DFT results

| compound | space group | method | result |
|---|---|---|---|
| Nb5Ga4 | No. 193 | r2SCAN meta-GGA | real part of the dielectric function at 633 nm -0.57; imaginary part of the relative permittivity at 633 nm 22 |
| KLuS2 | No. 194 | r2SCAN+rVV10 | basal-plane hole effective mass 0.61 m_e; m_h* (∥ c) 38 m_e |
| Y2CoPt3Al4 | P-4m2 | r2SCAN meta-GGA | N_4d(E_F) of Y in states/(eV·Y atom) 0.89; N_3d(E_F) of Co in states/(eV·Co atom) 0.70; N_5d(E_F) of Pt in states/(eV·Pt atom) 0.26; N_3p(E_F) of Al in states/(eV·Al atom) 0.52 |
| RaMnSbF | P4/nmm | r2SCAN+rVV10 | E_f -2.0 eV atom⁻¹ |
| Na2HgIn2Br6 | C2/m | HSE06 hybrid DFT | calculated E_g 2.7 eV |
| LiAu3 | Pm-3m | r2SCAN meta-GGA | N(E_F) 0.29 per eV per atom |
| Na4NiCr3Se8 | No. 166 | r2SCAN meta-GGA | average Bader volume per Na atom 9.4 Å³; average Bader volume per Ni atom 11.3 Å³; average Bader volume per Cr atom 10.7 Å³; average Bader volume per Se atom 30.7 Å³ |
| ordered Sr0.5Ca0.5ClF | No. 129 | r2SCAN shifted to the HSE06 gap | lowest photon energy with direct absorption coefficient α_dir ≥ 1 μm⁻¹ 7.72 eV; calculated offset of the absorption onset above the band gap 0.77 eV; lowest photon energy with direct absorption coefficient α_dir ≥ 10 μm⁻¹ 8.22 eV; α at 589 nm (direct transitions only) 0.00 per μm; ideal solar cell efficiency for a 0.5 μm thick absorber with direct absorption only 0.0 % |